Simulation summary

A neutral v_N center (next to 4 Sc and 2 Ti) in Sc₃TiN₄ (Cmmm, no. 65) (32-atom simulation cell) was studied in PBEsol, where its density of states within about 0.4 eV of the Fermi energy equals 0.222 states/eV per atom.

PtAg3HgCu3 (Pmmm) was studied in r2SCAN-L, where its density of states within about 0.4 eV of the Fermi energy equals 0.273 states/eV per atom.

W substituting for Ti (site 2 of 2) in Ti3NTe (Cmcm) (1 in 18) was studied in optB88-vdW, where its density of states within about 0.4 eV of the Fermi energy equals 0.680 states/eV per atom.

Within HSEsol, an Ag_Ir center in Ir₄Cu (I4/m, no. 87) (doped with 3.12% silver) (remark: doubtful: the k-mesh, or the interpolation on it, may be too coarse) is found to have a density of states within about 0.4 eV of the Fermi energy of 0.594 states/eV per atom.

Within r2SCAN, an isolated sheet of HfSTe is found to have a density of states within about 0.4 eV of the Fermi energy of 0.100 states/eV per atom.

Ga substituting for B in ZrCo2BSi (I4mm) (1 in 5) was studied in AM05, where its density of states within about 0.4 eV of the Fermi energy equals 0.587 states/eV per atom.

Within optPBE-vdW, TaNb₂Ge₆ (C222, no. 21) is found to have a density of states within about 0.4 eV of the Fermi energy of 0.348 states/eV per atom.

A neutral v_W center (4-fold site) in W₃B₂ (P4/mbm, no. 127) (30-atom simulation cell) was studied in r2SCAN, where its density of states within about 0.4 eV of the Fermi energy equals 0.380 states/eV per atom.